near-interface Ga dangling bond (N3 backbonds) + SH, SiO2 on polar GaN (0.7 Å inside GaN from interface 1, SiO2/GaN on the (0001) Ga face) was studied in HISS (remark: one site in one model; the site was built around H, so may be tight; a lower structure may be missing; the passivant also bonds to other atoms; a nearby site is lower; a lower state of another sort isn't counted; its depth differs with its charge; not checked against measurements), where its binding energy (positive if bound) relative to a free SH radical (Fermi level at the VBM of GaN) equals 2.58 eV.

Within HISS, a Si dangling bond (backed by two O and one Si) with added SH near the interface of SiO2 on Si0.75Ge0.25(110) strained to Si (1.4 Å into the a-SiO2 from interface 1) (remark: one site in one model; the site was built around H, so may be tight; a lower structure may be missing; its depth differs with its charge; not checked against measurements) is found to have a binding energy (positive if bound) relative to a free SH radical (charge 0 before and after) of 3.05 eV, a binding energy (positive if bound) relative to a free SH radical (Fermi level at the VBM of Si0.75Ge0.25) of 2.57 eV, a binding energy (positive if bound) relative to a free SH radical (Fermi level at mid-gap of Si0.75Ge0.25) of 3.05 eV and a binding energy (positive if bound) relative to a free SH radical (Fermi level at the CBM of Si0.75Ge0.25) of 3.05 eV.